First-principles data

Crystal & System & Theory & a$_{iso}$(¹⁴N) [MHz] & Dipolar hyperfine coupling T of ¹⁴N (A∥ = A$_{iso}$ + 2T) [MHz] & Quadrupolar coupling constant C$_Q$ for nitrogen-14 [MHz] & Nuclear quadrupole coupling asymmetry η & Voronoi spin population of the atom [electrons] & s-orbital spin population in the atom's PAW sphere [electrons] \\
\hline
beta-silicon nitride & C$_{N}$–B$_{Si}$ complex, charge -1, spin 1/2, on the N site with 3 Si at a mean 1.73 Å, about Cs symmetry, nucleus: N with 1 B at 1.62 Å and 2 Si at 1.71 to 1.72 Å, 2.65 Å from the atom with the most spin, mean of 2 alike & HSE06 & 7.51 & 1.16 & -2.51 & 0.33 & 0.020 & 0.003 \\